DFT results

Within r²SCAN+rVV10 on r²SCAN geometries, the recoil ejection of Cl from the surface of Si0.5Ge0.5(100)-(2×1), with one H on each dimer atom, then modified (added HCl: 2.4 per nm²) (kick along the outward normal to the Cl atom, which has 1 Cl-Si bond to the surface and is outermost, 1.22 nm² cell at 0 K) (remark: not checked against measurements) is found to have an energy to remove a neutral Cl atom to infinity without relaxation of 4.53 eV.

Within r2SCAN, an SnS-type monolayer of PbGeSSe (Ge and Se above, Pb and S below) (in a form with no polar shift, on its own relaxed lattice) (remark: not checked against measurements) is found to have a total-energy difference E − E(polar) of 88.74 meV per 4-atom cell.

Cobalt substituting for gallium in alpha-Ga$_{2}$O$_{3}$ was studied in r²SCAN with HSE06 band edges (remark: less sure for a partly filled d or f shell; the host's gap may be too narrow; this method missed its lab check), where its ε(+2/+1) − E$_{v}$ equals 0.84 eV, its E$_{c}$ − ε(+2/+1) equals 3.80 eV, its ε(+1/0) − E$_{v}$ equals 1.53 eV, its E$_{c}$ − ε(+1/0) equals 3.11 eV, its ε(0/−1) − E$_{v}$ equals 3.31 eV and its E$_{c}$ − ε(0/−1) equals 1.33 eV.

Within r²SCAN+rVV10, a top Ga atom (originally bonded to 5 F) carrying 2 C2H5 (the surface has 2 F fewer) on amorphous form of GaF$_{3}$ (1.39 nm² cell) (remark: a state may be metastable; one site of one small amorphous model) is found to have a Bader atomic charge of Ga of 1.49 e, an overall QTAIM (Bader) charge of the ligands of -0.62 e, an outward atomic displacement of Ga of 1.40 angstrom, a shortest bond length between the Ga atom and the surface of 1.99 angstrom and a number of bonds still linking the Ga atom to the surface of 2.

Within r2SCAN, Fe on Al's site next to a vacancy of Al in θ-Al2O3 (space group C2/m) (in the lowest form on its migration path) (remark: a rival form or path lies close; the supercell may bias an open shell's anisotropy; not checked against measurements) is found to have an algebraically smallest eigenvalue of P$_{ij}$, the elastic dipole tensor, in the -3 charge state with E$_{F}$ at the valence-band edge (positive if the crystal expands) of -5.1 eV, a median eigenvalue of P$_{ij}$ for q = -3 and E$_{F}$ = E$_{v}$ (positive = lattice expansion) of 11.1 eV and an elastic dipole tensor, max. principal value (q = -3, E$_{F}$ at VBM, > 0 for expansion) of 16.2 eV.

Within r2SCAN, Bi-doped Si$_{3}$Ge (P-4m2, 1.04% of Si sites substituted, 3.8×10²⁰ cm⁻³) (ordered alloy, periodic array of neutral dopants, site beside 2 Si and 2 Ge, at the undoped r2SCAN lattice, site symmetry mm2, no spin-orbit coupling) (remark: not checked against measurements; another form is close in energy, and other methods may prefer it) is found to have a separation above the conduction band edge of the valley at 0.33 of the way from Γ to Z, undoped host of 0.189 eV and a change in the conduction valley energy at 0.33 of the Γ→Z path relative to the band edge due to doping of -0.015 eV.

Within PBEsol, a B monomer on Rh(111) (remark: not checked against measurements) is found to have an adatom adsorption energy E$_{ads}$ (gas-phase atom as zero, negative if bound) of -6.908 eV.

An O atom (bonded to 3 Ga at 1.80 to 2.10 Å) in amorphous In-Ga-Zn-O (In:Ga:Zn = 1:3:2) (defect-free, quenched sample 6) was studied in LAK on r²SCAN geometries (remark: such values missed their lab check; a learned potential made the glass), where its C_Q (e²qQ/h) of ¹⁷O equals 5.17 MHz.

Within harmonic transition-state theory on RPBE//rev-vdW-DF2, the reaction Ru(PhEt)(chd)* + O* → Ru(PhEt)* + cyclo[CH(O)CH2CH2CHCHCH]* on Ru(10-15) (PhEt: ethylbenzene, chd: 1,3-cyclohexadiene) (remark: an adsorbate's ring lies on the surface, and has nearly left its metal; the saddle is only one stage's, and another may be higher; the barrier may be too low, as DFT didn't follow the whole path; the barrier may be far too high, as the path may not begin at the reactant's lowest pose; the path may not begin at the reactant's pose; DFT didn't follow the whole path; the saddle is mainly another motion than the bond's breaking) is found to have a log10 of the site-normalized backward rate constant in s⁻¹ at unit coverages, 300 °C of -6.0.

Within rev-vdW-DF2, ZrHI$_{3}$* on Al-terminated D0₂₃ (tI16) ZrAl$_{3}$(110) is found to have a minimum bond length from adsorbed-species zirconium to surface aluminum of 2.96 angstrom, a minimum Zr-Zr bond length between adsorbate and surface of 3.00 angstrom, a minimum bond length from adsorbed-species hydrogen to surface aluminum of 1.74 angstrom, a minimum bond length from adsorbed-species iodine to surface aluminum of 2.76 angstrom, a d(Zr–H) in the adsorbate of 1.99 angstrom and a maximum Zr–I bond distance in the adsorbate of 2.97 angstrom.

The nitrogen–phosphorus complex ($\mathrm{N_{O}}$–$\mathrm{P_{Si}}$) in HfSiO$_{4}$ (space group I4$_{1}$/amd, no. 141) (charge 0) was studied in r2SCAN (remark: such values missed their lab check, which had only other elements; the frozen core may make Hf's shifts 10 to 20% too large), where its Hf 4f E$_{B}$(defective) − E$_{B}$(pristine) in the initial-state picture for an atom 2.5 Å from the defect centre equals -0.21 eV, its Hf 4f E$_{B}$(defective) − E$_{B}$(pristine) in the initial-state picture for an atom 2.8 Å from the defect centre equals -0.34 eV, its Hf 4f E$_{B}$(defective) − E$_{B}$(pristine) in the initial-state picture for an atom 3.6 Å from the defect centre equals 0.11 eV and its Hf 4f core-electron binding energy shift ΔCEBE referenced to defect-free bulk (initial-state model, mean of 2 atoms at a distance of 3.9 Å from the defect centre) equals 0.15 eV.

Within HSE06 on r²SCAN geometries, a Ga atom (neighbours O at 1.84, 1.85, 1.88 and 1.90 Å; nearest metal Ga at 3.08 Å; 4.25 Å from the defect) at an O vacancy holding one H (charge 0; as H on metal; the missing O was bonded to 2 Ga and 2 Zn; nearest metals Zn at 1.8 Å, Ga at 1.9 Å, Ga at 2.0 Å, Zn at 2.2 Å and Ga at 3.3 Å) in amorphous GaZnO_x (Ga/Zn = 5/1) (remark: not checked against measurements; a learned potential made the glass; it may ionize in a larger cell; this method's Ga and In couplings were 30 to 70% too small in two measured radicals; the isotropic part lacks core polarization; this form is never the stable one in HSE06) is found to have an isotropic component of the ⁶⁹Ga hyperfine coupling tensor of 99.0 MHz, a principal ⁶⁹Ga hyperfine coupling constant of smallest magnitude of 96.0 MHz, a principal ⁶⁹Ga HFCC (middle in magnitude) of 97.0 MHz and a gallium-69 principal hyperfine parameter A of largest magnitude of 103 MHz.

The band of the O-H stretch of OH bonded to B (one mode per cell) at the reacting site before the step B-O-H* + Hf(NMe2)4 → B-O-Hf(NMe2)3* + HNMe2 (earlier: BCl3 binds at O-H and loses Cl as HCl, then H2O replaces the grafted group's Cl with OH, releasing HCl (twice)) on α-cristobalite SiO$_{2}$(101) with a single-silanol density of 4.9 nm⁻² (1.6 nm² cell) was studied in PBEsol (remark: not checked against measurements), where its out-of-plane IR intensity per cell equals 44 km/mol.

the reaction Ir(C2H4)2(acac)* + H* → Ir(C2H4)2* + Hacac* on Ir(211) (Hacac: acetylacetone (enol), acac: acetylacetonate) was studied in rev-vdW-DF2 (remark: this method missed its lab check; DFT didn't follow the whole path), where its transition-state energy relative to the separately adsorbed reactants equals 0.81 eV.

Ga on Si's site next to interstitial Mn in diamond cubic Si (space group Fd-3m) (charge 0, spin 2, about Cs symmetry, nucleus: Si with 4 Si at 2.36 to 2.42 Å and 1 Mn at 2.74 Å, 2.74 Å from the atom with the most spin) was studied in DD-PBE0 on HSE06 geometries (remark: the isotropic part lacks core polarization), where its ²⁹Si Fermi contact term equals -3.47 MHz and its ²⁹Si anisotropic hyperfine parameter b (with A∥ = a + 2b) equals -1.66 MHz.

Within r²SCAN+rVV10//rev-vdW-DF2, MoCl4 adsorbed on Mo/Si-terminated tetragonal MoSi2(110) (remark: the same calculation in rev-vdW-DF2 missed its lab check) is found to have an adsorbate binding energy (negative = attractive) of -5.08 eV and a formation energy relative to Mo(s), HCl(g) and H$_{2}$(g) of -5.91 eV.